First-principles data

When O-site S in free-standing SnO single layer is calculated with DFT-HSE06 (remark: such values missed their lab check), the (0/−1) level relative to the valence band maximum is 3.20 eV, the (0/−1) level's depth below the conduction band minimum is 0.79 eV and the charge-state transition energy E(0/-1) on the absolute vacuum scale is -2.90 eV.